Relaxed structures from a DFT study of these cases:
- a 2-atom Nb cluster on monolayer MoSe2
- a single Nb adatom on monolayer MoSe2
- a 3-atom Nb cluster on monolayer MoSe2
- a 4-atom Nb cluster on monolayer MoSe2
- a 5-atom Nb cluster on monolayer MoSe2
- a 6-atom Nb cluster on monolayer MoSe2

They can include metastable forms and reference structures, such as a clean host or a free molecule. Learned potentials proposed many of the starting structures, and made any amorphous part.

A slab (Mo16Nb5Se32, net moment 1 μB), relaxed in r2SCAN+rVV10:
53
Lattice="13.2152 0 0 6.6076 11.4447 0 0 0 21.8" pbc="T T F"
Se 1.608 0.983 1.955
Se 4.935 0.95 1.99
Se 8.273 0.97 1.975
Se 11.544 0.971 1.994
Se 3.319 3.795 2.016
Se 6.598 3.802 2.009
Se 9.92 3.839 1.998
Se 13.212 3.842 2.013
Se 14.878 6.639 1.988
Se 4.953 6.663 1.978
Se 8.251 6.66 1.982
Se 6.609 9.543 1.969
Se 9.904 9.496 1.969
Se 13.219 9.499 2.031
Se 16.541 9.548 1.955
Se 11.57 6.734 2.08
Mo 13.202 0.008 3.633
Mo 6.594 5.728 3.648
Mo 14.951 8.543 3.621
Mo 4.96 8.584 3.624
Mo 8.244 8.563 3.632
Mo 9.835 11.4 3.585
Mo 13.24 11.437 3.621
Mo 16.511 11.428 3.642
Mo 4.96 2.851 3.67
Mo 8.269 2.873 3.651
Mo 11.56 2.878 3.662
Mo 14.86 2.865 3.658
Mo 3.317 5.717 3.657
Mo 9.878 5.734 3.665
Mo 13.251 5.734 3.692
Mo 11.522 8.678 3.711
Se 4.917 0.781 5.279
Se 11.553 0.948 5.3
Se 1.635 0.955 5.289
Se 8.229 0.972 5.322
Se 6.652 3.824 5.335
Se 9.917 3.824 5.321
Se 13.216 3.812 5.33
Se 4.96 6.689 5.306
Se 8.237 6.686 5.322
Se 14.906 6.679 5.33
Se 6.589 9.539 5.284
Se 16.561 9.527 5.308
Se 3.299 3.811 5.351
Se 11.554 6.697 5.353
Se 13.453 9.546 5.431
Se 9.76 9.614 5.397
Nb 11.585 8.878 6.975
Nb 5.251 2.479 7.176
Nb 11.171 11.32 7.647
Nb 7.081 1.255 7.805
Nb 13.455 10.245 7.916

A slab (Mo16Nb5Se32, net moment 3 μB), relaxed in r2SCAN+rVV10:
53
Lattice="13.2152 0 0 6.6076 11.4447 0 0 0 21.8" pbc="T T F"
Se 1.65 0.949 1.972
Se 4.966 0.947 1.966
Se 8.259 0.954 1.983
Se 11.562 0.956 1.977
Se 3.305 3.812 1.965
Se 9.902 3.813 1.99
Se 13.206 3.816 1.958
Se 11.551 6.674 1.974
Se 14.894 6.674 2.003
Se 6.604 9.547 1.983
Se 9.905 9.527 1.983
Se 13.222 9.533 1.99
Se 16.518 9.543 1.983
Se 6.626 3.859 2.055
Se 4.997 6.679 2.063
Se 8.216 6.654 2.07
Mo 3.308 -0.001 3.627
Mo 9.912 0.006 3.642
Mo 13.212 0.007 3.643
Mo 4.955 2.852 3.616
Mo 11.566 2.86 3.633
Mo 14.848 2.862 3.62
Mo 13.197 5.709 3.622
Mo 11.565 8.576 3.644
Mo 14.879 8.604 3.65
Mo 13.22 11.443 3.644
Mo 8.274 2.829 3.661
Mo 3.336 5.685 3.656
Mo 9.937 5.702 3.657
Mo 8.241 8.62 3.653
Mo 18.167 8.635 3.651
Mo 6.578 5.71 3.767
Se 4.943 0.95 5.287
Se 8.266 0.927 5.317
Se 1.657 0.963 5.293
Se 11.566 0.963 5.298
Se 3.302 3.776 5.271
Se 9.927 3.796 5.314
Se 13.219 3.815 5.3
Se 14.851 6.649 5.286
Se 8.35 6.721 5.334
Se 11.585 6.672 5.307
Se 13.213 9.539 5.304
Se 6.603 9.567 5.324
Se 9.919 9.555 5.298
Se 16.511 9.571 5.318
Se 6.612 3.666 5.475
Se 4.823 6.799 5.51
Nb 6.583 5.744 6.978
Nb 15.22 5.572 7.729
Nb 3.256 3.549 7.854
Nb 5.639 3.708 7.966
Nb 4.305 6.086 8.044

A slab (Mo16Nb5Se32, net moment 1 μB), relaxed in r2SCAN+rVV10:
53
Lattice="13.2152 0 0 6.6076 11.4447 0 0 0 21.8" pbc="T T F"
Se 3.298 3.811 1.95
Se 1.646 0.95 1.967
Se 4.957 0.941 1.96
Se 8.276 0.973 1.996
Se 11.571 0.958 1.989
Se 6.616 3.791 1.957
Se 13.209 3.812 1.966
Se 4.94 6.695 1.957
Se 11.536 6.668 2.028
Se 14.857 6.683 1.96
Se 9.89 9.517 2.028
Se 13.223 9.541 1.97
Se 16.544 9.542 1.996
Se 9.913 3.87 2.06
Se 8.264 6.679 2.06
Se 6.656 9.511 2.06
Mo 0.016 0.029 3.649
Mo 3.298 0.029 3.627
Mo 6.612 0.003 3.632
Mo 1.653 2.862 3.622
Mo 4.948 2.854 3.611
Mo 11.597 2.861 3.649
Mo 6.537 5.681 3.616
Mo 13.237 5.703 3.627
Mo 16.509 5.719 3.611
Mo 11.589 8.598 3.641
Mo 14.872 8.585 3.632
Mo 9.923 0.007 3.653
Mo 8.234 2.874 3.665
Mo 9.907 5.779 3.727
Mo 4.954 8.555 3.665
Mo 8.305 8.551 3.727
Se 1.665 0.979 5.3
Se 4.957 0.969 5.282
Se 8.253 0.95 5.301
Se 11.574 0.96 5.313
Se 3.3 3.813 5.269
Se 6.556 3.789 5.301
Se 13.243 3.813 5.301
Se 4.907 6.644 5.301
Se 14.882 6.67 5.282
Se 16.513 9.533 5.301
Se 13.241 9.552 5.3
Se 9.928 3.771 5.358
Se 11.684 6.729 5.391
Se 6.578 9.574 5.358
Se 10.018 9.616 5.391
Se 8.002 6.527 5.528
Nb 9.84 5.891 7.057
Nb 8.372 8.436 7.058
Nb 10.933 8.221 7.61
Nb 7.729 6.37 8.396
Nb 9.63 7.465 9.388

A slab (Mo16Nb5Se32, net moment 1 μB), relaxed in PBEsol:
53
Lattice="13.0708 0 0 6.5354 11.3196 0 0 0 21.5617" pbc="T T F"
Se 1.586 0.978 1.898
Se 4.886 0.951 1.944
Se 8.187 0.97 1.918
Se 11.418 0.96 1.947
Se 4.903 6.588 1.934
Se 8.157 6.581 1.942
Se 14.714 6.564 1.935
Se 6.54 9.438 1.921
Se 9.807 9.382 1.923
Se 16.363 9.446 1.904
Se 3.292 3.753 1.981
Se 6.52 3.756 1.976
Se 9.806 3.796 1.957
Se 13.067 3.802 1.968
Se 11.443 6.659 2.036
Se 13.072 9.395 1.975
Mo 9.723 11.279 3.53
Mo 13.065 0.007 3.591
Mo 8.174 2.837 3.619
Mo 11.433 2.845 3.621
Mo 14.699 2.83 3.618
Mo 3.279 5.664 3.616
Mo 6.52 5.661 3.618
Mo 9.77 5.67 3.631
Mo 4.908 8.491 3.582
Mo 8.154 8.47 3.593
Mo 14.783 8.451 3.571
Mo 13.107 11.315 3.572
Mo 16.323 11.307 3.597
Mo 4.909 2.818 3.652
Mo 13.106 5.675 3.653
Mo 11.407 8.576 3.678
Se 4.864 0.744 5.221
Se 1.628 0.943 5.259
Se 11.427 0.934 5.261
Se 8.134 0.955 5.303
Se 3.246 3.785 5.325
Se 6.586 3.782 5.337
Se 9.809 3.778 5.292
Se 13.071 3.768 5.295
Se 4.902 6.622 5.277
Se 8.147 6.616 5.295
Se 11.428 6.617 5.32
Se 14.74 6.618 5.297
Se 6.516 9.437 5.253
Se 16.374 9.424 5.269
Se 13.304 9.446 5.366
Se 9.648 9.514 5.351
Nb 11.45 8.773 6.932
Nb 5.058 2.458 7.04
Nb 10.976 11.196 7.56
Nb 6.921 1.259 7.721
Nb 13.306 10.158 7.83

A slab (Mo16Nb5Se32, net moment 1 μB), relaxed in rev-vdW-DF2:
53
Lattice="13.2148 0 0 6.6074 11.4444 0 0 0 21.7994" pbc="T T F"
Se 1.609 0.983 1.934
Se 16.542 9.547 1.933
Se 4.94 0.951 1.979
Se 8.272 0.973 1.956
Se 11.545 0.972 1.976
Se 3.321 3.796 1.999
Se 6.596 3.799 1.998
Se 9.915 3.838 1.986
Se 13.21 3.844 1.999
Se 14.875 6.638 1.967
Se 4.955 6.661 1.962
Se 8.249 6.657 1.97
Se 6.612 9.541 1.951
Se 9.91 9.494 1.957
Se 13.218 9.503 2.015
Se 11.568 6.732 2.067
Mo 13.206 0.007 3.63
Mo 14.95 8.543 3.613
Mo 4.961 8.583 3.62
Mo 8.244 8.562 3.633
Mo 9.835 11.402 3.582
Mo 13.247 11.44 3.628
Mo 16.509 11.429 3.636
Mo 4.957 2.853 3.676
Mo 8.264 2.869 3.657
Mo 11.558 2.877 3.662
Mo 14.863 2.864 3.656
Mo 3.315 5.719 3.654
Mo 6.593 5.724 3.652
Mo 9.877 5.733 3.67
Mo 13.25 5.738 3.692
Mo 11.527 8.674 3.717
Se 4.918 0.782 5.293
Se 11.554 0.945 5.312
Se 1.637 0.956 5.306
Se 8.236 0.969 5.344
Se 9.916 3.822 5.342
Se 13.217 3.811 5.344
Se 4.957 6.691 5.322
Se 8.235 6.686 5.342
Se 14.905 6.683 5.346
Se 6.586 9.539 5.3
Se 16.559 9.526 5.318
Se 3.293 3.816 5.366
Se 6.647 3.82 5.365
Se 11.553 6.694 5.37
Se 13.45 9.548 5.428
Se 9.758 9.617 5.405
Nb 11.583 8.883 7.016
Nb 5.211 2.45 7.205
Nb 11.163 11.318 7.688
Nb 7.066 1.24 7.842
Nb 13.476 10.232 7.935

A slab (Mo16Nb5Se32, net moment 1 μB), relaxed in PBEsol:
53
Lattice="13.0708 0 0 6.5354 11.3196 0 0 0 21.5617" pbc="T T F"
Se 1.629 0.94 1.92
Se 4.901 0.931 1.915
Se 11.443 0.947 1.943
Se 6.545 3.749 1.908
Se 3.264 3.771 1.906
Se 13.066 3.771 1.92
Se 4.886 6.623 1.908
Se 14.694 6.608 1.915
Se 13.073 9.434 1.923
Se 8.184 0.963 1.951
Se 9.807 3.83 2.015
Se 8.179 6.609 2.018
Se 11.404 6.589 1.98
Se 6.586 9.408 2.014
Se 9.775 9.411 1.98
Se 16.363 9.436 1.951
Mo 0.017 0.029 3.609
Mo 3.261 0.026 3.59
Mo 6.535 0.001 3.591
Mo 9.814 0.007 3.613
Mo 1.636 2.831 3.582
Mo 4.896 2.825 3.572
Mo 8.146 2.846 3.625
Mo 11.471 2.831 3.609
Mo 6.466 5.619 3.573
Mo 13.089 5.641 3.59
Mo 16.332 5.658 3.572
Mo 4.904 8.461 3.625
Mo 11.453 8.499 3.596
Mo 14.706 8.489 3.591
Mo 9.802 5.711 3.695
Mo 8.213 8.463 3.695
Se 3.265 3.772 5.237
Se 8.16 0.939 5.265
Se 11.447 0.949 5.279
Se 1.647 0.968 5.27
Se 4.903 0.96 5.25
Se 9.82 3.719 5.326
Se 6.488 3.754 5.273
Se 13.099 3.772 5.27
Se 4.861 6.572 5.273
Se 14.72 6.596 5.25
Se 13.086 9.442 5.264
Se 16.33 9.427 5.265
Se 6.497 9.475 5.326
Se 7.927 6.463 5.447
Se 11.563 6.658 5.363
Se 9.913 9.515 5.362
Nb 9.734 5.812 7.001
Nb 8.267 8.354 7.001
Nb 10.823 8.136 7.548
Nb 7.629 6.292 8.333
Nb 9.516 7.381 9.318

A slab (Mo16Nb5Se32, net moment 1 μB), relaxed in rev-vdW-DF2:
53
Lattice="13.2148 0 0 6.6074 11.4444 0 0 0 21.7994" pbc="T T F"
Se 4.955 0.942 1.947
Se 3.298 3.812 1.939
Se 6.614 3.789 1.939
Se 4.937 6.695 1.938
Se 14.857 6.681 1.947
Se 1.647 0.951 1.954
Se 8.274 0.972 1.983
Se 11.57 0.958 1.977
Se 13.21 3.812 1.953
Se 9.914 3.866 2.042
Se 8.267 6.68 2.046
Se 11.536 6.665 2.008
Se 6.652 9.514 2.042
Se 9.888 9.519 2.008
Se 13.218 9.539 1.955
Se 16.542 9.541 1.983
Mo 3.299 0.025 3.63
Mo 6.608 0.003 3.633
Mo 1.653 2.862 3.625
Mo 4.95 2.855 3.615
Mo 6.533 5.679 3.61
Mo 13.235 5.705 3.63
Mo 16.511 5.721 3.614
Mo 11.58 8.593 3.637
Mo 14.869 8.583 3.633
Mo 0.017 0.027 3.651
Mo 9.923 0.007 3.655
Mo 8.235 2.877 3.664
Mo 11.595 2.863 3.651
Mo 9.916 5.77 3.728
Mo 4.956 8.554 3.664
Mo 8.303 8.564 3.728
Se 1.666 0.977 5.32
Se 4.958 0.969 5.301
Se 8.251 0.95 5.316
Se 11.574 0.96 5.329
Se 3.301 3.814 5.288
Se 6.559 3.794 5.32
Se 13.242 3.815 5.32
Se 4.913 6.645 5.32
Se 14.881 6.67 5.301
Se 13.233 9.548 5.313
Se 16.511 9.531 5.316
Se 9.927 3.767 5.376
Se 11.68 6.729 5.408
Se 6.573 9.575 5.376
Se 10.015 9.611 5.407
Se 8.029 6.543 5.488
Nb 9.83 5.886 7.091
Nb 8.358 8.431 7.091
Nb 10.923 8.217 7.65
Nb 7.705 6.356 8.419
Nb 9.604 7.455 9.427

A slab (Mo16Nb6Se32), relaxed in r2SCAN+rVV10:
54
Lattice="13.2152 0 0 6.6076 11.4447 0 0 0 21.8" pbc="T T F"
Se 1.643 0.947 2.022
Se 4.96 0.958 2.002
Se 8.27 0.966 2.024
Se 11.568 0.971 2.032
Se 3.294 3.801 2.012
Se 6.602 3.797 2
Se 9.92 3.815 2.032
Se 13.224 3.796 2.007
Se 4.937 6.67 1.979
Se 8.251 6.67 1.975
Se 11.578 6.659 1.953
Se 14.871 6.67 1.993
Se 9.929 9.546 1.975
Se 6.592 9.557 1.971
Se 13.236 9.552 1.979
Se 16.518 9.555 2.001
Mo 6.578 5.71 3.631
Mo 13.213 5.704 3.634
Mo 9.931 5.753 3.641
Mo 4.952 8.575 3.635
Mo 8.241 8.602 3.607
Mo 11.593 8.555 3.605
Mo 14.867 8.584 3.647
Mo 3.311 0.004 3.655
Mo 6.606 0.004 3.663
Mo 9.917 0.007 3.683
Mo 4.951 2.856 3.669
Mo 8.244 2.874 3.678
Mo 11.587 2.879 3.691
Mo 14.86 2.854 3.674
Mo 3.3 5.718 3.656
Mo 6.604 11.428 3.674
Se 4.955 0.949 5.325
Se 8.254 0.959 5.331
Se 11.57 0.956 5.345
Se 3.299 3.816 5.323
Se 6.593 3.83 5.328
Se 13.232 3.832 5.348
Se 4.952 6.676 5.31
Se 8.243 6.696 5.26
Se 11.56 6.689 5.312
Se 14.858 6.673 5.302
Se 6.61 9.519 5.32
Se 9.929 9.513 5.274
Se 13.211 9.524 5.302
Se 16.521 9.523 5.314
Se 1.659 0.914 5.376
Se 9.902 3.863 5.367
Nb 8.412 11.076 7.823
Nb 9.773 4.998 7.861
Nb 11.015 6.815 7.938
Nb 8.291 6.984 7.883
Nb 9.896 9.079 7.887
Nb 7.165 9.275 7.944

A slab (Mo16Nb6Se32, net moment 2 μB), relaxed in r2SCAN+rVV10:
54
Lattice="13.2152 0 0 6.6076 11.4447 0 0 0 21.8" pbc="T T F"
Se 1.653 0.954 2.005
Se 4.955 0.953 2.003
Se 8.247 0.957 1.975
Se 11.578 0.958 1.975
Se 3.304 3.816 2.015
Se 6.604 3.802 1.975
Se 9.912 3.815 1.979
Se 13.219 3.8 1.976
Se 4.96 6.674 2.017
Se 8.271 6.687 1.975
Se 11.553 6.687 1.976
Se 14.86 6.672 2.017
Se 6.609 9.538 2.012
Se 9.912 9.539 2.005
Se 13.216 9.537 2.015
Se 16.52 9.542 2.017
Mo 9.912 0.042 3.627
Mo 8.26 2.861 3.639
Mo 11.562 2.86 3.64
Mo 6.644 5.702 3.627
Mo 9.91 5.722 3.64
Mo 13.177 5.7 3.631
Mo 3.304 0 3.666
Mo 6.616 0.016 3.655
Mo 13.205 0.013 3.657
Mo 4.973 2.861 3.655
Mo 14.851 2.862 3.658
Mo 3.303 5.717 3.657
Mo 4.963 8.588 3.656
Mo 8.266 8.568 3.657
Mo 11.556 8.569 3.658
Mo 14.862 8.585 3.657
Se 1.645 0.957 5.314
Se 4.964 0.959 5.316
Se 8.267 0.971 5.308
Se 11.554 0.971 5.309
Se 3.308 3.783 5.34
Se 6.627 3.813 5.308
Se 9.91 3.814 5.293
Se 13.195 3.811 5.309
Se 8.27 6.659 5.309
Se 11.55 6.661 5.309
Se 9.911 9.53 5.314
Se 6.636 9.554 5.343
Se 13.19 9.557 5.34
Se 5.037 6.628 5.366
Se 14.783 6.628 5.371
Se 16.518 9.632 5.366
Nb 16.52 5.9 7.085
Nb 15.022 8.495 7.085
Nb 18.018 8.495 7.085
Nb 4.599 6.888 9.124
Nb 15.235 6.888 9.126
Nb 16.524 9.123 9.124

A slab (Mo16Nb6Se32), relaxed in r2SCAN+rVV10:
54
Lattice="13.2152 0 0 6.6076 11.4447 0 0 0 21.8" pbc="T T F"
Se 1.648 0.951 2.021
Se 4.96 0.956 2.006
Se 8.264 0.967 2.024
Se 11.558 0.971 2.022
Se 3.299 3.804 2.009
Se 6.605 3.797 2.007
Se 9.912 3.81 2.028
Se 13.226 3.792 2.001
Se 4.941 6.669 1.98
Se 8.247 6.669 1.971
Se 11.58 6.653 1.958
Se 14.87 6.67 1.995
Se 9.927 9.55 1.969
Se 6.593 9.557 1.976
Se 13.241 9.556 1.978
Se 16.516 9.553 1.999
Mo 6.581 5.714 3.637
Mo 9.92 5.749 3.638
Mo 13.218 5.694 3.637
Mo 4.949 8.572 3.634
Mo 8.254 8.598 3.606
Mo 11.594 8.564 3.6
Mo 3.312 0 3.657
Mo 6.606 0.003 3.668
Mo 9.913 0.007 3.679
Mo 1.654 2.862 3.672
Mo 4.95 2.857 3.671
Mo 8.247 2.869 3.687
Mo 11.587 2.878 3.681
Mo 3.305 5.719 3.656
Mo 14.868 8.586 3.651
Mo 19.814 11.441 3.67
Se 4.953 0.949 5.331
Se 8.256 0.952 5.337
Se 11.563 0.962 5.339
Se 3.303 3.82 5.33
Se 6.592 3.829 5.332
Se 13.232 3.824 5.346
Se 4.95 6.678 5.316
Se 8.246 6.696 5.265
Se 11.559 6.687 5.301
Se 14.86 6.671 5.303
Se 6.608 9.526 5.315
Se 9.93 9.507 5.277
Se 13.209 9.523 5.304
Se 16.521 9.526 5.316
Se 1.65 0.918 5.366
Se 9.904 3.86 5.37
Nb 8.49 11.08 7.812
Nb 9.718 4.98 7.865
Nb 11.005 6.777 7.914
Nb 8.28 6.988 7.889
Nb 9.934 9.056 7.889
Nb 7.199 9.3 7.911

A slab (Mo16Nb6Se32), relaxed in r2SCAN+rVV10:
54
Lattice="13.2152 0 0 6.6076 11.4447 0 0 0 21.8" pbc="T T F"
Se 8.261 0.945 1.978
Se 1.661 0.958 2.031
Se 4.935 0.961 2.003
Se 11.577 0.95 2.009
Se 3.297 3.815 2.02
Se 6.58 3.814 1.99
Se 9.9 3.787 1.957
Se 13.224 3.797 1.993
Se 4.962 6.673 2.014
Se 8.232 6.692 1.992
Se 11.57 6.687 1.952
Se 14.906 6.675 1.973
Se 6.614 9.543 2.021
Se 13.204 9.541 1.998
Se 16.55 9.546 1.982
Se 9.902 9.553 2.022
Mo 6.605 0.028 3.642
Mo 8.228 2.854 3.627
Mo 9.908 5.702 3.586
Mo 13.239 5.728 3.603
Mo 11.542 8.571 3.641
Mo 14.903 8.587 3.622
Mo 0.007 0.003 3.683
Mo 3.314 0.012 3.69
Mo 9.913 0 3.656
Mo 1.653 2.864 3.683
Mo 4.949 2.859 3.67
Mo 11.551 2.869 3.651
Mo 3.312 5.726 3.669
Mo 6.606 5.701 3.663
Mo 4.959 8.587 3.67
Mo 8.26 8.584 3.676
Se 1.653 0.964 5.346
Se 4.971 0.958 5.338
Se 8.258 0.96 5.311
Se 11.553 0.967 5.322
Se 3.308 3.821 5.336
Se 6.607 3.806 5.328
Se 9.873 3.838 5.278
Se 13.187 3.845 5.328
Se 11.559 6.551 5.274
Se 4.968 6.673 5.331
Se 8.299 6.653 5.35
Se 14.851 6.721 5.34
Se 6.601 9.534 5.335
Se 13.258 9.538 5.26
Se 16.515 9.544 5.32
Se 9.885 9.537 5.368
Nb 11.216 8.12 7.365
Nb 11.913 5.423 7.561
Nb 9.331 6.571 7.836
Nb 13.362 9.282 7.819
Nb 9.866 4.346 7.884
Nb 13.861 7.125 7.903

A slab (Mo16Nb6Se32, net moment 2 μB), relaxed in r2SCAN+rVV10:
54
Lattice="13.2152 0 0 6.6076 11.4447 0 0 0 21.8" pbc="T T F"
Se 1.652 0.954 2.014
Se 4.956 0.954 2.003
Se 8.26 0.953 2.013
Se 11.563 0.959 2.018
Se 3.304 3.815 2.003
Se 6.607 3.815 2.004
Se 9.897 3.818 1.973
Se 13.23 3.818 1.974
Se 4.955 6.676 2.013
Se 8.255 6.662 1.974
Se 11.563 6.676 1.976
Se 14.872 6.662 1.974
Se 6.612 9.534 2.018
Se 9.921 9.548 1.975
Se 13.205 9.548 1.974
Se 16.514 9.534 2.02
Mo 11.562 2.904 3.628
Mo 9.911 5.722 3.637
Mo 13.215 5.723 3.637
Mo 8.295 8.562 3.629
Mo 11.564 8.584 3.637
Mo 14.829 8.562 3.629
Mo 0.006 0.003 3.657
Mo 9.906 0.004 3.657
Mo 4.955 2.861 3.664
Mo 8.27 2.874 3.657
Mo 14.859 2.876 3.657
Mo 6.623 5.724 3.657
Mo 16.503 5.723 3.658
Mo 4.957 8.577 3.658
Mo 9.92 11.43 3.657
Mo 13.208 11.43 3.658
Se 4.956 0.946 5.315
Se 1.68 0.97 5.344
Se 8.232 0.97 5.346
Se 3.297 3.819 5.315
Se 6.614 3.819 5.313
Se 9.919 3.834 5.309
Se 13.207 3.835 5.308
Se 4.956 6.644 5.346
Se 8.28 6.673 5.308
Se 11.563 6.676 5.291
Se 14.846 6.673 5.309
Se 9.925 9.52 5.308
Se 13.201 9.521 5.309
Se 11.563 1.053 5.369
Se 6.694 9.488 5.372
Se 16.433 9.488 5.37
Nb 18.172 8.759 7.076
Nb 16.672 11.359 7.076
Nb 19.67 11.358 7.076
Nb 11.563 0.53 9.127
Nb 6.242 9.749 9.125
Nb 16.884 9.748 9.123

A slab (Mo16Nb6Se32), relaxed in PBEsol:
54
Lattice="13.0708 0 0 6.5354 11.3196 0 0 0 21.5617" pbc="T T F"
Se 8.171 0.932 1.926
Se 9.791 3.742 1.897
Se 6.504 3.776 1.942
Se 13.081 3.755 1.946
Se 8.138 6.62 1.946
Se 11.442 6.618 1.903
Se 14.745 6.6 1.927
Se 13.059 9.435 1.95
Se 16.373 9.439 1.936
Se 1.645 0.949 1.99
Se 11.453 0.938 1.962
Se 4.877 0.952 1.955
Se 3.259 3.775 1.98
Se 4.909 6.598 1.974
Se 6.543 9.437 1.979
Se 9.793 9.448 1.979
Mo 9.797 5.634 3.538
Mo 0.008 0.002 3.644
Mo 6.53 0.028 3.596
Mo 4.897 2.828 3.631
Mo 8.138 2.824 3.578
Mo 11.421 2.841 3.606
Mo 14.704 2.836 3.649
Mo 6.537 5.638 3.63
Mo 3.275 5.666 3.635
Mo 13.092 5.669 3.563
Mo 4.904 8.49 3.634
Mo 8.173 8.487 3.641
Mo 11.419 8.48 3.61
Mo 14.741 8.491 3.584
Mo 16.34 11.318 3.613
Mo 3.281 0.009 3.653
Se 9.759 3.796 5.238
Se 11.431 6.487 5.209
Se 13.12 9.438 5.22
Se 4.921 0.948 5.308
Se 1.636 0.953 5.314
Se 8.166 0.953 5.27
Se 11.424 0.959 5.284
Se 3.276 3.779 5.305
Se 6.543 3.761 5.297
Se 13.034 3.807 5.298
Se 4.915 6.599 5.302
Se 8.218 6.574 5.323
Se 14.68 6.65 5.317
Se 6.528 9.429 5.304
Se 9.776 9.432 5.34
Se 16.331 9.441 5.29
Nb 11.14 8.024 7.306
Nb 11.803 5.341 7.474
Nb 9.731 4.25 7.803
Nb 9.235 6.469 7.789
Nb 13.713 6.976 7.84
Nb 13.241 9.158 7.757

A slab (Mo16Nb6Se32), relaxed in rev-vdW-DF2:
54
Lattice="13.2148 0 0 6.6074 11.4444 0 0 0 21.7994" pbc="T T F"
Se 9.9 3.787 1.933
Se 11.567 6.685 1.929
Se 8.263 0.943 1.956
Se 11.58 0.947 1.992
Se 1.661 0.959 2.018
Se 4.932 0.964 1.982
Se 3.295 3.819 2.01
Se 6.575 3.818 1.972
Se 13.224 3.801 1.982
Se 4.961 6.671 2.007
Se 8.229 6.689 1.982
Se 14.902 6.673 1.967
Se 6.615 9.539 2.012
Se 13.213 9.543 1.967
Se 16.552 9.54 1.971
Se 9.896 9.553 2.001
Mo 6.602 0.026 3.631
Mo 8.226 2.854 3.617
Mo 11.548 2.866 3.647
Mo 9.906 5.699 3.585
Mo 13.228 5.736 3.61
Mo 11.554 8.579 3.625
Mo 14.899 8.588 3.629
Mo 0.008 0.002 3.685
Mo 3.317 0.01 3.688
Mo 1.654 2.866 3.688
Mo 4.949 2.86 3.67
Mo 3.311 5.727 3.678
Mo 6.607 5.699 3.671
Mo 4.96 8.583 3.677
Mo 8.264 8.578 3.681
Mo 16.522 11.443 3.653
Se 8.255 0.962 5.317
Se 11.551 0.966 5.337
Se 6.61 3.8 5.345
Se 9.868 3.832 5.285
Se 13.18 3.844 5.345
Se 11.551 6.582 5.269
Se 13.254 9.541 5.266
Se 16.514 9.546 5.34
Se 1.657 0.961 5.363
Se 4.973 0.957 5.353
Se 3.311 3.82 5.357
Se 8.304 6.646 5.377
Se 4.968 6.671 5.357
Se 14.84 6.722 5.373
Se 6.605 9.533 5.355
Se 9.902 9.529 5.375
Nb 11.208 8.071 7.432
Nb 11.928 5.387 7.556
Nb 9.866 4.245 7.894
Nb 9.324 6.468 7.91
Nb 13.823 7.066 7.941
Nb 13.299 9.251 7.854

A slab (Mo16Nb6Se32, net moment 2 μB), relaxed in PBEsol:
54
Lattice="13.0708 0 0 6.5354 11.3196 0 0 0 21.5617" pbc="T T F"
Se 9.789 3.777 1.927
Se 13.085 3.777 1.927
Se 8.165 6.59 1.927
Se 11.437 6.603 1.934
Se 14.709 6.589 1.927
Se 9.813 9.443 1.928
Se 13.061 9.443 1.927
Se 1.635 0.944 1.963
Se 4.902 0.943 1.957
Se 8.168 0.944 1.963
Se 11.437 0.945 1.976
Se 3.267 3.773 1.957
Se 6.536 3.773 1.957
Se 4.902 6.601 1.963
Se 6.537 9.432 1.976
Se 16.337 9.432 1.976
Mo 0.015 0.009 3.62
Mo 9.788 0.009 3.62
Mo 4.901 2.83 3.624
Mo 8.18 2.841 3.617
Mo 14.694 2.841 3.616
Mo 11.437 2.871 3.591
Mo 6.551 5.663 3.617
Mo 9.801 5.659 3.599
Mo 13.073 5.659 3.599
Mo 16.323 5.663 3.616
Mo 4.902 8.472 3.62
Mo 8.204 8.47 3.592
Mo 11.437 8.492 3.599
Mo 14.669 8.469 3.592
Mo 9.808 11.305 3.617
Mo 13.066 11.305 3.616
Se 4.902 0.934 5.279
Se 1.671 0.965 5.316
Se 8.133 0.964 5.316
Se 11.437 1.04 5.321
Se 3.26 3.778 5.279
Se 6.543 3.777 5.279
Se 9.811 3.791 5.278
Se 13.063 3.791 5.278
Se 4.902 6.56 5.316
Se 8.189 6.601 5.278
Se 11.437 6.603 5.258
Se 14.685 6.601 5.278
Se 6.619 9.385 5.322
Se 9.815 9.417 5.278
Se 13.059 9.417 5.278
Se 16.255 9.385 5.321
Nb 17.972 8.648 7.023
Nb 16.477 11.24 7.023
Nb 19.468 11.241 7.023
Nb 11.437 0.539 9.052
Nb 6.185 9.635 9.051
Nb 16.689 9.635 9.052

A slab (Mo16Nb6Se32, net moment 2 μB), relaxed in rev-vdW-DF2:
54
Lattice="13.2148 0 0 6.6074 11.4444 0 0 0 21.7994" pbc="T T F"
Se 1.656 0.956 1.993
Se 4.956 0.954 1.99
Se 8.255 0.956 1.992
Se 11.563 0.958 2.003
Se 3.304 3.815 1.99
Se 6.607 3.815 1.99
Se 9.897 3.819 1.959
Se 13.229 3.819 1.958
Se 4.956 6.671 1.993
Se 8.256 6.662 1.959
Se 11.563 6.676 1.966
Se 14.87 6.662 1.958
Se 6.611 9.535 2.004
Se 9.921 9.547 1.959
Se 13.204 9.547 1.959
Se 16.515 9.535 2.003
Mo 11.563 2.904 3.63
Mo 9.909 5.721 3.639
Mo 13.217 5.721 3.639
Mo 8.296 8.562 3.63
Mo 11.563 8.586 3.639
Mo 14.83 8.562 3.63
Mo 0.016 0.009 3.655
Mo 9.895 0.009 3.655
Mo 4.956 2.861 3.665
Mo 8.27 2.873 3.657
Mo 14.856 2.873 3.658
Mo 6.623 5.725 3.658
Mo 16.503 5.725 3.657
Mo 4.956 8.565 3.655
Mo 9.916 11.429 3.658
Mo 13.21 11.43 3.658
Se 4.956 0.945 5.33
Se 3.296 3.819 5.33
Se 6.615 3.819 5.33
Se 9.919 3.833 5.327
Se 13.207 3.833 5.328
Se 8.279 6.674 5.328
Se 11.563 6.676 5.308
Se 14.847 6.674 5.328
Se 9.923 9.521 5.328
Se 13.203 9.521 5.328
Se 1.687 0.974 5.366
Se 8.224 0.974 5.366
Se 11.563 1.045 5.369
Se 4.956 6.635 5.366
Se 6.686 9.492 5.37
Se 16.439 9.492 5.369
Nb 18.17 8.754 7.1
Nb 16.667 11.359 7.1
Nb 19.674 11.36 7.1
Nb 11.564 0.544 9.135
Nb 6.253 9.742 9.134
Nb 16.874 9.742 9.135
